Simulation summary

We ran DD-PBE0 on a single N-for-O substitution in an amorphous oxide with cation composition In:Ga:Zn = 5:1:6 (at an O site originally bonded to Zn at 2.02 Å, In at 2.14 Å, Zn at 2.24 Å, In at 2.36 Å) (remark: a learned potential made the glass; not checked against measurements, and a related check on crystals missed; one site in one model) and found that its reaction energy of filling the O vacancy (negative if favourable) (from ½N2, charge 0 when empty and -1 when filled, Fermi level at the conduction band minimum) is 1.00 eV and its reaction energy of filling the O vacancy (negative if favourable) (from ½N2, charge +2 when empty and -1 when filled, Fermi level at the conduction band minimum) is 0.54 eV.

We ran HSE06 (relaxed in HSE06) on a single N-for-O substitution in an amorphous oxide with cation composition In:Ga:Zn = 3:1:1 (at an O site originally bonded to Zn at 1.91 Å, In at 2.02 Å, In at 2.03 Å) (remark: a learned potential made the glass; not checked against measurements, and a related check on crystals missed; one site in one model) and found that its reaction energy of filling the O vacancy (negative if favourable) (from ½N2, charge 0 when empty and -1 when filled, Fermi level at the conduction band minimum) is 1.44 eV.

We ran HSE06 hybrid DFT on one N atom replacing one O atom in amorphous In-Zn oxide (In:Zn atomic ratio 1:2) (at an O site originally bonded to Zn at 1.93 Å, Zn at 2.07 Å, Zn at 2.07 Å, Zn at 2.15 Å, Zn at 2.16 Å) (remark: a learned potential made the glass; not checked against measurements, and a related check on crystals missed; one site in one model) and found that its reaction energy of filling the O vacancy (negative if favourable) (from ½N2, charge 0 when empty and -1 when filled, Fermi level at the conduction band minimum) is 0.34 eV and its reaction energy of filling the O vacancy (negative if favourable) (from ½N2, charge +2 when empty and -1 when filled, Fermi level at the conduction band minimum) is 1.77 eV.

When F on O's site in amorphous Ga-Zn oxide (Ga:Zn = 2:1) (at an O site originally bonded to Ga at 1.80 Å, Ga at 1.84 Å, Zn at 2.13 Å) is calculated with r2SCAN meta-GGA (remark: a learned potential made the glass; not checked against measurements; one site in one model), the reaction energy of filling the O vacancy (negative if favourable) (from ½F2, charge 0 when empty and +1 when filled, Fermi level at the conduction band minimum) is -3.82 eV and the reaction energy of filling the O vacancy (negative if favourable) (from ½F2, charge +2 when empty and +1 when filled, Fermi level at the conduction band minimum) is -4.26 eV.

We ran HSE06 hybrid DFT on one F atom replacing one O atom in amorphous Ga-Zn oxide (Ga:Zn atomic ratio 1:1) (at an O site originally bonded to Ga at 1.83 Å, Zn at 1.97 Å, Zn at 2.07 Å, Zn at 2.31 Å) (remark: a learned potential made the glass; not checked against measurements; one site in one model) and found that its reaction energy of filling the O vacancy (negative if favourable) (from ½F2, charge 0 when empty and +1 when filled, Fermi level at the conduction band minimum) is -4.00 eV and its reaction energy of filling the O vacancy (negative if favourable) (from ½F2, charge +2 when empty and +1 when filled, Fermi level at the conduction band minimum) is -5.96 eV.

We ran HISS on Cl on O's site in amorphous In-Zn oxide (In:Zn = 5:1) (at an O site originally bonded to Zn at 1.93 Å, In at 2.10 Å, In at 2.14 Å) (remark: a learned potential made the glass; not checked against measurements; one site in one model) and found that its reaction energy of filling the O vacancy (negative if favourable) (from ½Cl2, charge 0 when empty and +1 when filled, Fermi level at the conduction band minimum) is -2.94 eV and its reaction energy of filling the O vacancy (negative if favourable) (from ½Cl2, charge +2 when empty and +1 when filled, Fermi level at the conduction band minimum) is -2.05 eV.

When N occupying the oxygen site in a-InGaZnO4 (at an O site originally bonded to Ga at 1.89 Å, Zn at 1.95 Å, In at 2.12 Å) is calculated with DD-PBE0 (remark: a learned potential made the glass; not checked against measurements, and a related check on crystals missed; one site in one model), the reaction energy of filling the O vacancy (negative if favourable) (from ½N2, charge 0 when empty and -1 when filled, Fermi level at the conduction band minimum) is -0.62 eV and the reaction energy of filling the O vacancy (negative if favourable) (from ½N2, charge +2 when empty and -1 when filled, Fermi level at the conduction band minimum) is -1.47 eV.

When one F atom replacing one O atom in amorphous In-Ga oxide (In:Ga atomic ratio 2:1) (at an O site originally bonded to In at 2.12 Å, In at 2.15 Å, In at 2.24 Å, In at 2.26 Å) is calculated with HISS (remark: a learned potential made the glass; not checked against measurements; one site in one model), the reaction energy of filling the O vacancy (negative if favourable) (from ½F2, charge 0 when empty and +1 when filled, Fermi level at the conduction band minimum) is -4.89 eV and the reaction energy of filling the O vacancy (negative if favourable) (from ½F2, charge +2 when empty and +1 when filled, Fermi level at the conduction band minimum) is -5.20 eV.

We ran r2SCAN meta-GGA on F on O's site in amorphous In-Ga oxide (In:Ga = 1:2) (at an O site originally bonded to Ga at 1.88 Å, Ga at 1.91 Å, Ga at 1.95 Å) (remark: a learned potential made the glass; not checked against measurements; one site in one model) and found that its reaction energy of filling the O vacancy (negative if favourable) (from ½F2, charge 0 when empty and +1 when filled, Fermi level at the conduction band minimum) is -4.95 eV and its reaction energy of filling the O vacancy (negative if favourable) (from ½F2, charge +2 when empty and +1 when filled, Fermi level at the conduction band minimum) is -4.77 eV.

When one N atom replacing one O atom in amorphous In-Ga oxide (In:Ga atomic ratio 1:1) (at an O site originally bonded to Ga at 1.85 Å, Ga at 1.88 Å, Ga at 2.04 Å) is calculated with HSE06 (relaxed in HSE06) (remark: a learned potential made the glass; not checked against measurements, and a related check on crystals missed; one site in one model), the reaction energy of filling the O vacancy (negative if favourable) (from ½N2, charge 0 when empty and -1 when filled, Fermi level at the conduction band minimum) is -0.25 eV and the reaction energy of filling the O vacancy (negative if favourable) (from ½N2, charge +2 when empty and -1 when filled, Fermi level at the conduction band minimum) is -0.08 eV.

We ran HSE06 (relaxed in HSE06) on N on O's site in amorphous In-Ga-Zn oxide (In:Ga:Zn = 5:1:3) (at an O site originally bonded to Ga at 1.79 Å, Zn at 1.88 Å, In at 2.10 Å) (remark: a learned potential made the glass; not checked against measurements, and a related check on crystals missed; one site in one model) and found that its reaction energy of filling the O vacancy (negative if favourable) (from ½N2, charge 0 when empty and -1 when filled, Fermi level at the conduction band minimum) is 1.62 eV and its reaction energy of filling the O vacancy (negative if favourable) (from ½N2, charge +2 when empty and -1 when filled, Fermi level at the conduction band minimum) is 2.17 eV.

When a single Cl-for-O substitution in an amorphous oxide with cation composition In:Ga:Zn = 1:1:2 (at an O site originally bonded to Zn at 1.93 Å, Zn at 2.01 Å, In at 2.08 Å, Zn at 2.11 Å) is calculated with DD-PBE0 (remark: a learned potential made the glass; not checked against measurements; one site in one model), the reaction energy of filling the O vacancy (negative if favourable) (from ½Cl2, charge 0 when empty and +1 when filled, Fermi level at the conduction band minimum) is -0.99 eV and the reaction energy of filling the O vacancy (negative if favourable) (from ½Cl2, charge +2 when empty and +1 when filled, Fermi level at the conduction band minimum) is -2.70 eV.

We ran HSE06 (relaxed in HSE06) on a single F-for-O substitution in an amorphous oxide with cation composition In:Ga:Zn = 1:3:2 (at an O site originally bonded to Ga at 1.86 Å, Ga at 1.89 Å, In at 2.19 Å) (remark: a learned potential made the glass; not checked against measurements; one site in one model) and found that its reaction energy of filling the O vacancy (negative if favourable) (from ½F2, charge 0 when empty and +1 when filled, Fermi level at the conduction band minimum) is -4.21 eV and its reaction energy of filling the O vacancy (negative if favourable) (from ½F2, charge +2 when empty and +1 when filled, Fermi level at the conduction band minimum) is -5.20 eV.

We ran HISS on one Cl atom replacing one O atom in amorphous In-Ga oxide (In:Ga atomic ratio 3:1) (at an O site originally bonded to In at 2.15 Å, In at 2.16 Å, In at 2.17 Å, In at 2.21 Å) (remark: a learned potential made the glass; not checked against measurements; one site in one model) and found that its reaction energy of filling the O vacancy (negative if favourable) (from ½Cl2, charge 0 when empty and +1 when filled, Fermi level at the conduction band minimum) is -1.51 eV and its reaction energy of filling the O vacancy (negative if favourable) (from ½Cl2, charge +2 when empty and +1 when filled, Fermi level at the conduction band minimum) is -2.13 eV.

When a single F-for-O substitution in an amorphous oxide with cation composition In:Ga:Zn = 2:3:1 (at an O site originally bonded to Ga at 1.84 Å, Ga at 1.85 Å, In at 2.16 Å) is calculated with DD-PBE0 (remark: a learned potential made the glass; not checked against measurements; one site in one model), the reaction energy of filling the O vacancy (negative if favourable) (from ½F2, charge 0 when empty and +1 when filled, Fermi level at the conduction band minimum) is -3.89 eV and the reaction energy of filling the O vacancy (negative if favourable) (from ½F2, charge +2 when empty and +1 when filled, Fermi level at the conduction band minimum) is -5.15 eV.

When one Cl atom replacing one O atom in amorphous In-Ga oxide (In:Ga atomic ratio 1:5) (at an O site originally bonded to Ga at 1.89 Å, Ga at 1.93 Å, Ga at 2.06 Å, Ga at 2.28 Å) is calculated with HISS (remark: a learned potential made the glass; not checked against measurements; one site in one model; includes a lasting rearrangement of the glass; a lower form of another sort isn't counted), the reaction energy of filling the O vacancy (negative if favourable) (from ½Cl2, charge 0 when empty and +1 when filled, Fermi level at the conduction band minimum) is -1.90 eV and the reaction energy of filling the O vacancy (negative if favourable) (from ½Cl2, charge +2 when empty and +1 when filled, Fermi level at the conduction band minimum) is -2.11 eV.

We ran r2SCAN meta-GGA on F on O's site in amorphous In2O3 (at an O site originally bonded to In at 2.07 Å, In at 2.08 Å, In at 2.14 Å) (remark: a learned potential made the glass; not checked against measurements; one site in one model) and found that its reaction energy of filling the O vacancy (negative if favourable) (from ½F2, charge 0 when empty and +1 when filled, Fermi level at the conduction band minimum) is -5.46 eV and its reaction energy of filling the O vacancy (negative if favourable) (from ½F2, charge +2 when empty and +1 when filled, Fermi level at the conduction band minimum) is -4.09 eV.

When N on O's site in amorphous Ga2O3 (at an O site originally bonded to Ga at 1.85 Å, Ga at 1.85 Å, Ga at 1.96 Å) is calculated with r2SCAN meta-GGA (remark: a learned potential made the glass; not checked against measurements, and a related check on crystals missed; one site in one model), the reaction energy of filling the O vacancy (negative if favourable) (from ½N2, charge 0 when empty and -1 when filled, Fermi level at the conduction band minimum) is 0.23 eV and the reaction energy of filling the O vacancy (negative if favourable) (from ½N2, charge +2 when empty and -1 when filled, Fermi level at the conduction band minimum) is -0.54 eV.

We ran HSE06 (relaxed in HSE06) on one F atom replacing one O atom in amorphous Ga-Zn oxide (Ga:Zn atomic ratio 1:5) (at an O site originally bonded to Zn at 1.89 Å, Zn at 1.94 Å, Zn at 1.96 Å, Zn at 2.19 Å) (remark: a learned potential made the glass; not checked against measurements; one site in one model) and found that its reaction energy of filling the O vacancy (negative if favourable) (from ½F2, charge 0 when empty and +1 when filled, Fermi level at the conduction band minimum) is -3.63 eV and its reaction energy of filling the O vacancy (negative if favourable) (from ½F2, charge +2 when empty and +1 when filled, Fermi level at the conduction band minimum) is -4.45 eV.

We ran HSE06 (relaxed in HSE06) on a single F-for-O substitution in an amorphous oxide with cation composition In:Ga:Zn = 2:1:3 (mean over sites) (remark: a learned potential made the glass; not checked against measurements; the sites that gave a value needn't be typical) and found that its reaction energy of filling the O vacancy (negative if favourable) (from ½F2, charge +2 when empty and +1 when filled, Fermi level at the conduction band minimum) is -4.34 eV.

We ran r2SCAN meta-GGA on Cl on O's site in amorphous In-Ga-Zn oxide (In:Ga:Zn = 1:2:1) (at an O site originally bonded to Zn at 1.99 Å, In at 2.16 Å, Ga at 2.18 Å, In at 2.23 Å) (remark: a learned potential made the glass; not checked against measurements; one site in one model) and found that its reaction energy of filling the O vacancy (negative if favourable) (from ½Cl2, charge 0 when empty and +1 when filled, Fermi level at the conduction band minimum) is -2.05 eV and its reaction energy of filling the O vacancy (negative if favourable) (from ½Cl2, charge +2 when empty and +1 when filled, Fermi level at the conduction band minimum) is -2.41 eV.

We ran HISS on one Cl atom replacing one O atom in amorphous In-Zn oxide (In:Zn atomic ratio 2:1) (at an O site originally bonded to In at 2.13 Å, In at 2.17 Å, In at 2.18 Å, In at 2.24 Å) (remark: a learned potential made the glass; not checked against measurements; one site in one model) and found that its reaction energy of filling the O vacancy (negative if favourable) (from ½Cl2, charge +2 when empty and +1 when filled, Fermi level at the conduction band minimum) is -0.73 eV.

When a single Cl-for-O substitution in an amorphous oxide with cation composition In:Ga:Zn = 1:3:6 (at an O site originally bonded to Ga at 1.83 Å, Zn at 1.94 Å, Zn at 1.94 Å, Zn at 2.40 Å) is calculated with r2SCAN meta-GGA (remark: a learned potential made the glass; not checked against measurements; one site in one model), the reaction energy of filling the O vacancy (negative if favourable) (from ½Cl2, charge 0 when empty and +1 when filled, Fermi level at the conduction band minimum) is -1.62 eV and the reaction energy of filling the O vacancy (negative if favourable) (from ½Cl2, charge +2 when empty and +1 when filled, Fermi level at the conduction band minimum) is -1.70 eV.

We ran HSE06 hybrid DFT on a single N-for-O substitution in an amorphous oxide with cation composition In:Ga:Zn = 1:4:1 (mean over 5 sites with 3 Ga around the replaced O) (remark: a learned potential made the glass; not checked against measurements, and a related check on crystals missed) and found that its reaction energy of filling the O vacancy (negative if favourable) (from ½N2, charge 0 when empty and -1 when filled, Fermi level at the conduction band minimum) is -0.31 eV and its reaction energy of filling the O vacancy (negative if favourable) (from ½N2, charge +2 when empty and -1 when filled, Fermi level at the conduction band minimum) is -1.16 eV.